crystal & space group & case & functional & result \\
\hline
B4 MgSe & - & neutral vacancy on the Mg sublattice (V$_{\mathrm{Mg}}$), 36 atoms/cell & PBEsol & net spin magnetisation per cell 2 μB; maximum local spin moment 0.248 μB \\
rock-salt ZrN & Fm-3m & Li substituting for Zr, 6.25% Li & AM05 & density of states within about 0.4 eV of the Fermi energy 0.315 states/eV per atom \\
Co$_5$Fe & Cmmm & - & MEAM (force field) & mean atomic volume 11 Å^3/atom \\
InMnMoC & P$\bar{3}$m1 & vanadium replacing Mn, site fraction 1/8 & r²SCAN & lattice parameter a 3.073 Å; c-axis lattice parameter 13.64 Å; average distance from the dopant site to its 3 nearest neighbors 1.996 Å; change in average atomic volume 1.475 % \\
ZnMgSi$_2$P$_4$ & I$\bar{4}$ & In replacing Zn (In$_{\mathrm{Zn}}$), site fraction 1/5 & HSE06 & calculated max. energy gap near E$_F$ 1.946 eV; calculated E$_{LUMO}$ − E$_{HOMO}$ 0.000 eV \\
RhZnMgO$_4$ & Imma & Fe replacing Rh (Fe$_{\mathrm{Rh}}$), site fraction 1/4 & r²SCAN & lattice parameter a 5.909 Å; lattice parameter b 6.048 Å; c-axis lattice parameter 8.341 Å; average distance from the dopant site to its 6 nearest neighbors 1.960 Å; change in average atomic volume -0.839 % \\
Sn$_2$VO$_6$ & C2/m & - & HISS & bulk elastic modulus 172 GPa \\
VNiO$_4$ & C2/m & (001) slab, 6.0 Å thin film & HSE06 & maximum local spin moment 1.008 μB \\